Within ωB97M-V//ωB97X-D3(BJ), the gas-phase EI fragmentation CrI2 + e⁻ → [CrI]⁺ + I + 2e⁻ (remark: not checked against measurements; includes a large, rough spin-orbit shift) is found to have a thermochemical threshold energy at 0 K of 10.29 eV.
the gas-phase reaction BCl2(O2CH) → BCl2 + O2CH was studied in a collision-limit estimate on ωB97M(2)//PBE0-D3(BJ) (remark: not checked against measurements), where its log10 of an upper bound on the high-pressure rate constant in s⁻¹ (200 °C) equals -41.6, its log10 of an upper bound on the high-pressure rate constant in s⁻¹ (300 °C) equals -31.0 and its log10 of an upper bound on the high-pressure rate constant in s⁻¹ (400 °C) equals -23.6.
Within scalar-relativistic r²SCAN, a single gas-phase pair of neutral C and W atoms (lowest electronic state found) is found to have a highest occupied orbital energy (0.5 Å apart) of -2.91 eV, a highest occupied orbital energy (0.6 Å apart) of -3.69 eV, a highest occupied orbital energy (0.7 Å apart) of -3.89 eV, a highest occupied orbital energy (0.8 Å apart) of -3.49 eV, a highest occupied orbital energy (0.9 Å apart) of -4.05 eV and a highest occupied orbital energy (1 Å apart) of -3.97 eV.
SiH2Cl(ads) → SiH2(ads) + Cl(ads) on the Ru(0001) surface was studied in rev-vdW-DF2 (remark: not checked against measurements), where its reaction energy (each species adsorbed separately) equals -0.56 eV.
Within r2SCAN, a free-standing (111) slab, 1.11 nm thick, of iridium (Fm-3m) (5 atomic layers, with 7.8 O atoms/nm² adsorbed in an ordered layer on the top face, 300 K, current along [1-21]) (remark: not checked against measurements) is found to have a ballistic conductance per width (Fermi level shifted by -0.2 eV) of 21.1 G₀/nm, a ballistic conductance per width (Fermi level shifted by -0.1 eV) of 21.1 G₀/nm, a ballistic conductance per width (Fermi level shifted by +0.1 eV) of 20.8 G₀/nm and a ballistic conductance per width (Fermi level shifted by +0.2 eV) of 18.9 G₀/nm.
A free-standing (111) slab, 3.07 nm thick, of cobalt disilicide (Fm-3m) (30 atomic layers, both faces Si-terminated and cut 0.77 Å above the next Co layer, with 8.2 H atoms/nm² adsorbed in an ordered layer on the top face, 300 K, current along [10-1], by projection on atomic spheres) was studied in r2SCAN, where its share of the ballistic conductance carried by surface states (over 75% of their weight within 5 Å of the surface) equals 4 %.
Within optB88-vdW//r²SCAN+rVV10, the reaction Mo(cht)(CO)3 → Mo(cht)(CO)2* + CO (Mo(cht)(CO)3 = tricarbonyl(cycloheptatriene)molybdenum) on non-crystalline TiO2 with 4.1 surface OH groups per square nanometer (1.46 nm² cell) (remark: r2SCAN+rVV10 missed its lab check on barriers; one patch of a glass that a learned potential made) is found to have an activation barrier (from the adsorbed state) of 1.66 eV and a transition-state energy (relative to the separated reactants) of 0.47 eV.
F on O's site next to N on O's site in monoclinic ZrO2 (P21/c) (charge 0, on the O site with 3 Zr at 2.05 to 2.16 Å and the O site with 4 Zr at 2.15 to 2.27 Å, atom: N with 4 Zr at 2.12 to 2.22 Å, 1 F at 2.55 Å and 3 O at 2.65 to 2.73 Å, part of the defect) was studied in PBEsol ΔSCF on r²SCAN geometries (remark: such values missed their lab check), where its core-level N 1s binding-energy shift (relative to N on O's site at charge -1) equals 0.30 eV.
the reaction MoO(N(CH3)2)* → MoO* + N(CH3)2* on Mo(321) was studied in rev-vdW-DF2, where its Mo-N distance in the transition state (breaking bond) equals 2.75 Å, its magnitude of the transition state's imaginary frequency (rigid slab) equals 216 cm-1, its net Bader charge on the adsorbate in the transition state equals -1.24 e and its zero-point correction to the forward barrier equals -0.04 eV.
An F atom (bonded to 5 Mg of the surface) of reacted CF2 (split into CO (with O from the slab, on Mg) and 2 × F (on Mg)) on bare MgO(100) (coverage 0.71 per nm²) was studied in HSE06 ΔSCF on r²SCAN+rVV10 geometries (remark: not checked against measurements; other products may be lower), where its core-level F 1s binding-energy shift (relative to F bonded to C in gaseous CF2) equals -5.46 eV.
The reaction N-H* + HfCl4 → N-HfCl3* + HCl at a full inhibitor layer of hexafluoroacetylacetone (enol) (bound by Hhfac + NH2* → C5HO2F6* + NH3; 1.7 per nm²), less one molecule per cell, on NH2/NH-terminated amorphous Si3N4 (4.3 NH2/nm², 4.3 NH/nm²) (1.16 nm² cell) was studied in optB88-vdW//r²SCAN+rVV10 (remark: not checked against measurements; an unconfirmed saddle; its edge-sharing tetrahedra may be unusually reactive; one patch of a glass that a learned potential made; the slab has a lower form), where its transition-state energy (relative to the separated reactants) equals -0.51 eV, its activation barrier (from the adsorbed state) equals 1.31 eV and its shift of the transition-state energy by the inhibitor (inhibited less uninhibited surface, each at its best site) equals 0.72 eV.
the reaction Ta(N(CH3)2)3(NH)* + H* → Ta(N(CH3)2)2(NH)* + HN(CH3)2* on N-terminated ε-TaN(10-11) was studied in RPBE//rev-vdW-DF2 (remark: this method puts whole depositions too far uphill), where its reaction energy (each species adsorbed separately) equals -0.29 eV.
Within harmonic transition-state theory on RPBE//rev-vdW-DF2, the reaction PH* → H* + P* on Ni-terminated δ-Ni2Si(100) (axes b < a < c) (remark: the surface itself rearranges) is found to have a log10 of the backward rate constant in s⁻¹ (300 °C, per site at unit coverages) of 8.1.
the bimolecular gas-phase exchange PtF6 + AlCl3 → PtClF5 + AlCl2F was studied in ωB97X-D3(BJ), where its activation entropy at 298 K and 1 bar (from separated reactants, triplet path) equals -155.1 J/(mol K) and its zero-point contribution to the activation enthalpy (from separated reactants, triplet path) equals 1.2 kJ/mol.
One impact of a neutral 35 eV Ar atom on rearranged form of amorphous SiO2 with F (incident along the normal, aimed at a point 0.1 Å from the middle of the widest gap between the top atoms, on a line that passes 1.84 Å from F 0.5 Å below the top and 1.56 Å from O 1.2 Å below the top, slab at 0 K) was studied in r²SCAN molecular dynamics (remark: the total energy wasn't well conserved; one trajectory, not a mean; a learned potential made the glass), where its kinetic energy of the atoms that stay (at the run's end, after 489 fs) equals 8.52 eV, its gain in potential energy (at the run's end, after 489 fs) equals 8.59 eV and its energy carried off by the damping that stands for the surrounding solid (at the run's end, after 489 fs) equals 17.80 eV.
Within HSE06 ΔSCF, an In atom (bonded to 5 O at 2.04 to 2.40 Å; 6.6 Å into the amorphous InGaZn4O7 from the interface) in a stack of amorphous Al2O3 on an amorphous InGaZn4O7 substrate (remark: atoms' shifts narrowly missed their lab check; one small model of the interface) is found to have a core-level In 3d binding-energy shift (relative to the mean line inside the amorphous InGaZn4O7) of 0.07 eV.